Calculated properties

* C8H9NSe [P-1], +0.75% biaxial strain in the (001) plane: r2SCAN+D3(BJ) average electron effective mass 1.42 m_e
* Sb2CuTe4 [P3m1], on the lattice of Sb2AgTe4: r2SCAN+rVV10 average DOS within approximately ±0.2 eV of the Fermi level 0.450 states/eV per atom
* Hf3Mn4Al [R-3m]: DFT (PBEsol) cell volume per atom 15 Å³/atom
* CoCuAl2 [I4/mmm], -2% uniaxial strain along [110]: PET-OMAD-S (machine-learned potential) cell volume per atom 12 Å³/atom
* Zr2TiNi2Si3 [Cmc21]: MACE-MPA-0 (machine-learned potential) compression modulus 152 GPa
* MnC18N5H16O4 [P-1], +4.5% uniaxial strain along [001]: LDA+U net spin moment 0.1 μ_B/atom
* Mg3Al2Se6 [R3]: DFT (PBEsol) (remark: without LO-TO splitting) highest Γ-point phonon frequency 354 cm^-1
* CeAg3As2 [P-3m1]: DFT (PBEsol) cell volume per atom 20 Å³/atom